ωB97M-V/C-PCM//B3LYP-D4 predicts that the aqueous GeH2(OH)-SnH3 + F⁻ reaction (Ge–Sn cleavage, GeSn cluster model) (3 extra explicit H2O, [etchant] = 1 M, direct route, no adduct) (remark: this method missed its lab check; the change with temperature is unreliable) has a log10 of the Eyring rate constant per bond (s⁻¹) at 80 °C and 1 M etchant of -3.7.
ωB97M-V/C-PCM//B3LYP-D4 predicts that the aqueous cleavage of the Si-O bond of Si(OSi(OH)3)F2-OSi(OH)3 (a cluster model of SiO2) by water (helped by H3PO4) (microsolvated by 3 extra waters, 1 mol/L etchant, associative route) (remark: this method missed its lab check; the change with temperature is unreliable) has a log10 of the Eyring rate constant per bond (s⁻¹) at 80 °C and 1 M etchant of 2.0 and a log10 of the Eyring rate constant per bond (s⁻¹) at 160 °C and 1 M etchant of 1.7.